According to r2SCAN, SrCuVS3 [Cmcm] has a degree of spin polarisation of a current flowing in the best direction of 0.0 %, a largest altermagnetic splitting between spin-up and spin-down bands of 0.00 eV, a mean altermagnetic band splitting of 0.000 eV and an altermagnetic (AM) stabilisation energy ΔE = min(E_non-AM) − min(EAM) of -17.9 meV per magnetic atom.

At the r2SCAN+U level, monoclinic Li2Fe3NbO8 [Cc] shows a degree of spin polarisation of a current flowing in the best direction of 0.0 %, a largest altermagnetic splitting between spin-up and spin-down bands of 0.00 eV, a mean altermagnetic band splitting of 0.000 eV and an altermagnetic (AM) stabilisation energy ΔE = min(E_non-AM) − min(EAM) of -5.1 meV per magnetic atom.

According to r2SCAN, orthorhombic Mn2OCl2 [F222] has a degree of spin polarisation of a current flowing in the best direction of 0.0 %, a largest altermagnetic splitting between spin-up and spin-down bands of 0.00 eV, a mean altermagnetic band splitting of 0.000 eV and an altermagnetic (AM) stabilisation energy ΔE = min(E_non-AM) − min(EAM) of -10.6 meV per magnetic atom.

According to r2SCAN+U, triclinic VCl3 [P-1] has a degree of spin polarisation of a current flowing in the best direction of 0.0 %, a largest altermagnetic splitting between spin-up and spin-down bands of 0.00 eV and a mean altermagnetic band splitting of 0.000 eV.

According to r2SCAN+U, trigonal YCrTeO6 [P-31c] has a degree of spin polarisation of a current flowing in the best direction of 0.0 %, a largest altermagnetic splitting between spin-up and spin-down bands of 0.00 eV and a mean altermagnetic band splitting of 0.000 eV.

According to r2SCAN+U, cubic Sr2CrZrO6 [Fm-3m] has a degree of spin polarisation of a current flowing in the best direction of 0.0 %, a largest altermagnetic splitting between spin-up and spin-down bands of 0.00 eV and a mean altermagnetic band splitting of 0.000 eV.

According to r2SCAN, Cr2VSe3 [P63/mcm] has a degree of spin polarisation of a current flowing in the best direction of 0.0 %, a largest altermagnetic splitting between spin-up and spin-down bands of 0.31 eV, a mean altermagnetic band splitting of 0.033 eV and an altermagnetic (AM) stabilisation energy ΔE = min(E_non-AM) − min(EAM) of 12.2 meV per magnetic atom.

At the r2SCAN level, orthorhombic FeCrO2(OH)2 [Fdd2] shows a degree of spin polarisation of a current flowing in the best direction of 0.0 %, a largest altermagnetic splitting between spin-up and spin-down bands of 0.00 eV, a mean altermagnetic band splitting of 0.000 eV and an altermagnetic (AM) stabilisation energy ΔE = min(E_non-AM) − min(EAM) of -2.5 meV per magnetic atom.

According to r2SCAN, monoclinic AlRuO4 [P2_1/c] has a degree of spin polarisation of a current flowing in the best direction of 0.0 %, a largest altermagnetic splitting between spin-up and spin-down bands of 0.00 eV, a mean altermagnetic band splitting of 0.000 eV and an altermagnetic (AM) stabilisation energy ΔE = min(E_non-AM) − min(EAM) of -7.2 meV per magnetic atom.

According to r2SCAN, orthorhombic CuFeO(AsO4) [Pnnm] has a degree of spin polarisation of a current flowing in the best direction of 0.0 %, a largest altermagnetic splitting between spin-up and spin-down bands of 0.00 eV, a mean altermagnetic band splitting of 0.000 eV and an altermagnetic (AM) stabilisation energy ΔE = min(E_non-AM) − min(EAM) of -11.3 meV per magnetic atom.

At the r2SCAN+U+rVV10 level, tetragonal MnClF2 [I4/mcm] shows a degree of spin polarisation of a current flowing in the best direction of 0.0 %, a largest altermagnetic splitting between spin-up and spin-down bands of 0.00 eV, a mean altermagnetic band splitting of 0.000 eV and an altermagnetic (AM) stabilisation energy ΔE = min(E_non-AM) − min(EAM) of -223.7 meV per magnetic atom.

At the r2SCAN+U level, MnF3 [C2/c] shows a degree of spin polarisation of a current flowing in the best direction of 0.0 %, a largest altermagnetic splitting between spin-up and spin-down bands of 0.00 eV, a mean altermagnetic band splitting of 0.000 eV and an altermagnetic (AM) stabilisation energy ΔE = min(E_non-AM) − min(EAM) of -57.2 meV per magnetic atom.